Calculated properties

* Ni6Zn5In [Immm, no. 71]: r2SCAN product of resistivity and electron mean free path along the least favourable axis 14.9 ×10⁻¹⁶ Ω m²
* K3Na(BO3)2 [P-3m1, no. 164]: r2SCAN shifted to the HSE06 gap static index of refraction (electronic only) 1.75, ε_inf 3.05, index of refraction at 589 nm 3.42, long-wavelength refractive-index anisotropy 0.393, Δn(589 nm) 2.873, lowest photon energy with direct absorption coefficient α_dir ≥ 1 μm⁻¹ 2.06 eV
* CaCu6Sb4 [P-6, no. 174]: r2SCAN average interband contribution to Im(ε) in the 800–2500 nm range 54
* alpha-Rb2C2O4: r2SCAN hole eff. mass (3° from [10−1]) 13 mₑ, b-axis hole mass m_h,b 21 mₑ, hole eff. mass (19° from [101]) 39 mₑ